Computed values

| compound | system | theory | remark | result |
|---|---|---|---|---|
| an isolated pair of neutral Mo and Os atoms | lowest electronic state found, relative to the separate atoms | scalar-relativistic ωB97M-V | not checked against measurements; lacks spin-orbit coupling, which matters here | interatomic potential at 1.1 Å 134.9 eV; interatomic potential at 1.2 Å 80.13 eV; interatomic potential at 1.3 Å 46.17 eV; interatomic potential at 1.4 Å 25.43 eV; interatomic potential at 1.5 Å 12.95 eV; interatomic potential at 1.6 Å 5.655 eV |
| an isolated pair of neutral Mo and Ba atoms | lowest electronic state found, relative to the separate atoms | scalar-relativistic MP2 | not checked against measurements; less sure, as one determinant describes the pair poorly | interatomic potential at 2 Å 1.873 eV; interatomic potential at 2.2 Å 0.803 eV; interatomic potential at 2.4 Å 0.836 eV |
| chromium–molybdenum neutral-atom pair in isolation | pair energy minus the sum of the isolated-atom energies, lowest state found | scalar-relativistic r2SCAN | not checked against measurements | interatomic potential at 1.2 Å 29.91 eV; interatomic potential at 1.3 Å 15.52 eV; interatomic potential at 1.4 Å 7.217 eV; interatomic potential at 1.5 Å 2.726 eV; interatomic potential at 1.6 Å 0.513 eV; interatomic potential at 1.8 Å -1.052 eV |
| strontium–platinum neutral-atom pair in isolation | pair energy minus the sum of the isolated-atom energies, lowest state found | scalar-relativistic PBE0 | not checked against measurements; lacks spin-orbit coupling, which matters here | interatomic potential at 1.1 Å 146.7 eV; interatomic potential at 1.2 Å 91.35 eV; interatomic potential at 1.3 Å 56.68 eV; interatomic potential at 1.4 Å 34.63 eV; interatomic potential at 1.5 Å 20.52 eV; interatomic potential at 1.6 Å 11.49 eV |
| vanadium–ruthenium neutral-atom pair in isolation | pair energy minus the sum of the isolated-atom energies, lowest state found | scalar-relativistic PBE0 | not checked against measurements | interatomic potential at 0.6 Å 951.9 eV; interatomic potential at 0.7 Å 525.5 eV; interatomic potential at 0.8 Å 291.7 eV; interatomic potential at 0.9 Å 166.2 eV; interatomic potential at 1 Å 96.03 eV; interatomic potential at 1.1 Å 55.04 eV |
| an isolated pair of neutral Ti and W atoms | lowest electronic state found, relative to the separate atoms | scalar-relativistic MP2 | not checked against measurements | interatomic potential at 0.9 Å 207.0 eV |
| strontium–lutetium neutral-atom pair in isolation | pair energy minus the sum of the isolated-atom energies, lowest state found | scalar-relativistic PBE0 | not checked against measurements | interatomic potential at 2.4 Å 1.588 eV; interatomic potential at 2.6 Å 0.699 eV; interatomic potential at 2.8 Å 0.159 eV; interatomic potential at 3 Å -0.113 eV |
| oxygen–iridium neutral-atom pair in isolation | pair energy minus the sum of the isolated-atom energies, lowest state found | scalar-relativistic MP2 | not checked against measurements | interatomic potential at 0.5 Å 915.0 eV; interatomic potential at 0.6 Å 495.8 eV; interatomic potential at 0.7 Å 270.9 eV |
| an isolated pair of neutral N and Au atoms | lowest electronic state found, relative to the separate atoms | scalar-relativistic LDA | not checked against measurements | interatomic potential at 1.8 Å -3.274 eV |
| an isolated pair of neutral H and Sc atoms | lowest electronic state found, relative to the separate atoms | scalar-relativistic r2SCAN | not checked against measurements | interatomic potential at 0.05 Å 4308.9 eV; interatomic potential at 0.07 Å 2754.1 eV; interatomic potential at 0.1 Å 1646.1 eV; interatomic potential at 0.125 Å 1167.1 eV; interatomic potential at 0.15 Å 872.2 eV; interatomic potential at 0.2 Å 540.8 eV |
| lithium–silver neutral-atom pair in isolation | pair energy minus the sum of the isolated-atom energies, lowest state found | scalar-relativistic Hartree-Fock | not checked against measurements | interatomic potential at 0.1 Å 9487.5 eV; interatomic potential at 0.125 Å 6534.3 eV; interatomic potential at 0.15 Å 4740.3 eV; interatomic potential at 0.2 Å 2801.3 eV; interatomic potential at 0.25 Å 1816.6 eV; interatomic potential at 0.3 Å 1218.9 eV |
| an isolated pair of neutral As and Ir atoms | lowest electronic state found, relative to the separate atoms | scalar-relativistic r2SCAN | not checked against measurements; lacks spin-orbit coupling, which matters here | interatomic potential at 1 Å 196.9 eV; interatomic potential at 1.1 Å 122.4 eV; interatomic potential at 1.2 Å 74.86 eV; interatomic potential at 1.3 Å 44.67 eV; interatomic potential at 1.4 Å 25.61 eV; interatomic potential at 1.5 Å 13.53 eV |